Compound  Symmetry  Functional  Remark  Result
Zr<sub>2</sub>TiPtSi<sub>4</sub>  Pm  DFT-PBEsol  -  lowest optical-branch frequency at the BZ center (negative for an imaginary mode) 79.21 cm^-1
MgHg<sub>4</sub>STe<sub>4</sub>  Imm2  hybrid DFT (HSE06)  -  computed band gap 0.30 eV
Mg<sub>4</sub>GeSe<sub>5</sub>  I4/m  PET-OMAD-S (machine-learned potential)  without LO-TO splitting  highest-frequency Γ mode without LO–TO splitting 228 cm^-1
tin ditelluride  P6<sub>3</sub>/mmc  r2SCAN+rVV10+SOC  -  near-Fermi-level density of states (DOS, window half-width ≈ 0.2 eV) 0.500 states/eV per atom